Calculated properties

crystal; space group; case; functional; remark; low-frequency dielectric constant; measured
rock-salt barium sulfide; No. 225; -; DFT-LDA; -; 14.4; static permittivity = 11.3
RbLuAsI; No. 160; under an applied pressure of 4 GPa; GGA-PBEsol; -; 10.8; -
Al2PAs; No. 115; uniaxial strain ∥ [110]: -1%; GGA-PBEsol; doubtful; 11.0; -
GeSiO4; No. 65; in the unit cell of TiSiO4; GGA-PBEsol; -; 15.7; -
CdZn3S2Se2; No. 160; (11-20)-plane biaxial strain: +1.2%; GGA-PBEsol; doubtful; 10.2; -
wurtzite AlN; P63mc; at 3 GPa; GGA-PBE; -; 8.7; AlN (P63mc) at ambient pressure: static permittivity = 8.8 (298 K)
NaYOS; No. 25; -; GGA-PBEsol; -; 7.2; -
Mg2STe; No. 156; -; GGA-PBEsol; -; 8.1; -
fluorite-type magnesium fluoride; -; -; r²SCAN; -; 9.5; MgF2 (P42/mnm): static permittivity = 5.1 (hundreds of MHz to tens of GHz)
tetragonal perovskite barium titanate; -; shear strain of +1.8% between the [110] and [001] directions; GGA-PBEsol; -; 60.9; unstrained BaTiO3 (P4mm): static permittivity = 1700 (poled ceramic)
GaAlN2; No. 26; -; GGA-PBEsol; -; 9.5; -
Cu2HgHfS4; No. 121; -; GGA-PBEsol; doubtful; 14.5; -